Calculated properties

| formula | system | method | remark | binding energy of the Co 2p3/2 photoemission line (zero at the Fermi level, calibrated using one measured line) [eV] |
|---|---|---|---|---|
| adsorbate-free Co(0001) | surface Co atom (bonded to 9 Co, and to O and C of the adsorbate; 0.1 Å above the adsorbate-free surface's top heavy atom) beside the adsorbed product of the step W(CO)5* → W(CO)4* + CO* (earlier: W(CO)6 dissociates at its bond to CO), coverage 1.19 per nm² | PBEsol ΔSCF on r²SCAN+rVV10 geometries | its lab check passed, but had no case like this; its calibration, in a metal, may not carry over; the product may have lower forms; about the mean of a spin-split line | 778.18 |